According to Boltzmann equation in r2SCAN, Sc2InO (space group P63/mmc) (temperature: 300) (remark: without scattering by electrons; metallic, and in good metals electrons carry most of the heat; the lattice part leaves out scattering by electrons, so may be too high) has a r²SCAN-calculated mean κph at 300 K of 10.0 W m-1 K-1, a lowest principal lattice thermal conductivity at 300 K from the phonon Boltzmann equation with r2SCAN force constants of 7.35 W m-1 K-1 and a κL anisotropy (max/min) at 300 K from the r²SCAN phonon BTE of 1.53.